Computed values

- TaNb2Sn [P4_2/mmc, no. 131]: r²SCAN atomic volume 19 Å3/atom
- LaPdAlSi2 [I-4m2]: r²SCAN unscreened free-carrier plasma energy ħω_p 2.69 eV, minimum unscreened ħω_p over polarizations 2.57 eV, position of the lowest plasmon resonance 15.30 eV, total solar absorptance of an opaque surface 46 %, luminous transmittance of a 10 nm thick film 25 %, width of the photon-energy range with hyperbolic dispersion 0.00 eV
- K3GeF7 [P4/mbm, no. 127]: r2SCAN shifted to the HSE06 gap RI at 589 nm (polarization ⊥ c) 1.41, n_c(589 nm) 1.42
- EuCN2 [Pnma]: r²SCAN 300 K effective density of valence-band states N_V 5.9e+20 per cm³, splitting between the top valence band and the next same-spin band 0.00 eV
- Ba8As5Te [I-4, no. 82]: r2SCAN+rVV10 Drude plasma frequency 1.19 eV, rms electron group velocity at E_F 1.43 ×10⁵ m/s, λ × ρ_0 59.0 ×10⁻¹⁶ Ω m², ω_p,min 1.15 eV, plasma frequency along the direction where it is highest 1.25 eV, ρ_0λ along the best axis 50.4 ×10⁻¹⁶ Ω m²
- V4GaC2Sb [P-6m2, no. 187]: r²SCAN bulk modulus B 161 GPa
- Nb3V3B4 [Amm2]: r²SCAN reflectance at 450 nm 50 %, reflectance at 550 nm 53 %, reflectance at 633 nm 56 %, reflectance at 650 nm 56 %
- RuIr3O8 [Immm]: r²SCAN elastic stiffness constant C11 640 GPa, elastic stiffness constant C12 202 GPa, elastic stiffness constant C13 203 GPa, elastic stiffness constant C22 532 GPa, elastic stiffness constant C23 80.8 GPa, elastic stiffness constant C33 514 GPa
- MgRuPtAl [F-43m]: r²SCAN DOS at E_F with SOC 0.30 per eV per atom, binding energy per atom relative to free atoms (SOC included) 4.87 eV atom⁻¹
- CsLiCeS3 [P21/m]: r2SCAN+rVV10 atomic volume 29 Å3/atom
- Mn2Rh4GaGe [R-3m, no. 166]: r²SCAN Mn atomic magnetic moment μ(Mn) 3.84 Bohr magnetons, Ga atomic magnetic moment μ(Ga) -0.04 Bohr magnetons
- Ge2Sb2S5 [P-3m1]: r2SCAN+rVV10 bulk modulus B 29 GPa
- BiVO4 [C2]: r²SCAN calculated smallest valence-to-conduction band separation at the same k-point 3.26 eV, calculated fundamental gap including spin–orbit effects 2.96 eV
- La3Ir2Ge4 [C2/m, no. 12]: r²SCAN ε_2 at 0.5 eV excluding the intraband (Drude) term 43, ε_2 at 0.75 eV excluding the intraband (Drude) term 34, ε_2 at 1 eV excluding the intraband (Drude) term 28, ε_2 at 1.25 eV excluding the intraband (Drude) term 25, ε_2 at 1.5 eV excluding the intraband (Drude) term 23, ε_2 at 2 eV excluding the intraband (Drude) term 18
- AcScO2Se [P4mm]: r2SCAN shifted to the HSE06 gap optical absorption edge at 1 μm⁻¹ (direct transitions only) 4.70 eV, calculated offset of the absorption onset above the band gap 0.99 eV, optical absorption edge at 10 μm⁻¹ (direct transitions only) 4.98 eV, α at 589 nm (direct transitions only) 0.00 per μm, maximum theoretical PV efficiency for a 0.5-micrometer-thick absorber (direct absorption only) 0.0 %
- NiPd3Ga4 [R3, no. 146]: r²SCAN 4p orbital population per Ga atom (occupied states) 2.1, centre of gravity of the occupied Ga 4p states with respect to the Fermi energy -3.98 eV
- ordered Rb0.75K0.25F [Pm-3m, no. 221]: r²SCAN energy separation ΔE to the next valence band 0.00 eV
- Ti2RhAl3 [P6_3/mmc, no. 194]: r²SCAN average Bader volume of Ti 12.4 Å3, average Bader volume of Rh 30.8 Å3, average Bader volume of Al 12.5 Å3
- Ca2Rh4ZnAs3 [P-4m2, no. 115]: r²SCAN principal EFG component V_zz at the Ca site 0.72 ×10²¹ V/m², Ca quadrupolar asymmetry parameter η_Q 0.26, absolute value of eQV_zz/h at the calcium nucleus 0.708 MHz, highest nuclear quadrupole resonance frequency of calcium 0.151 MHz, principal EFG component V_zz at the Zn site 0.45 ×10²¹ V/m², Zn quadrupolar asymmetry parameter η_Q 0.00
- NaH2PO4·2H2O [P2_12_12_1, no. 19]: HSE06 calculated bandgap 7.2 eV
- Fr2TlGaCl6 [Fm-3m, no. 225]: r2SCAN + spin-orbit coupling spin-splitting energy ΔE (VB) 0.00 meV, valence-band spin-splitting coefficient α 0.00 eV Å, energy separation of the spin-split conduction bands 0.00 meV, spin-splitting parameter α of the conduction band 0.00 eV Å
- Ca2Pd2Pt4P [I4/mmm, no. 139]: r²SCAN unscreened free-carrier plasma energy ħω_p 3.11 eV, minimum unscreened ħω_p over polarizations 2.99 eV, position of the lowest plasmon resonance 11.29 eV, total solar absorptance of an opaque surface 43 %, luminous transmittance of a 10 nm thick film 27 %, width of the photon-energy range with hyperbolic dispersion 0.00 eV
- Y4InCBi [Cmcm]: r²SCAN DOS at E_F with SOC 0.11 per eV per atom
- CsTl2ZnF5 [I4/mcm, no. 140]: r2SCAN shifted to the HSE06 gap RI at 589 nm (polarization ⊥ c) 1.80, n_c(589 nm) 1.77
- CsRbRu2O8 [C2/m, no. 12]: r2SCAN shifted to the HSE06 gap calculated offset of the absorption onset above the band gap 0.00 eV, optical absorption edge at 10 μm⁻¹ (direct transitions only) 1.58 eV, α at 589 nm (direct transitions only) 3.8 per μm, maximum theoretical PV efficiency for a 0.5-micrometer-thick absorber (direct absorption only) 22.3 %
- Sc3MgN [C2/m, no. 12]: r²SCAN average Bader volume of Sc 17.9 Å3, average Bader volume of Mg 26.0 Å3, average Bader volume of N 15.5 Å3
- lanthanum sulfide [Pnma, no. 62]: r2SCAN+rVV10 electron DOS effective mass 0.62 m_e, effective density of states at the conduction band edge at 300 K 1.2e+19 per cm³, CB1–CB2 separation 0.61 eV, hole mass 1.0 m_e, m_h* (DOS) 1.1 m_e, 300 K effective density of valence-band states N_V 2.8e+19 per cm³
- Ca3Cu4Si4 [Immm, no. 71]: r²SCAN ε_2 at 3 eV excluding the intraband (Drude) term 7.4, ε_2 at 5 eV excluding the intraband (Drude) term 7.5
- Ag4Mn3O8 [R32, no. 155]: r2SCAN+U hull distance 0.0 meV per atom, theoretical density 6.81 g/cm^3
- calcium ferrite-type strontium indate: r²SCAN average electron effective mass 0.28 m_e
- Ba2Pt3IrO12 [C2/m, no. 12]: r²SCAN saturation magnetization 0.062 T, spin polarisation at the Fermi level 16 %
- K2TbPuTe4 [P2/m, no. 10]: r2SCAN+rVV10 formation energy per atom -1.6 eV atom⁻¹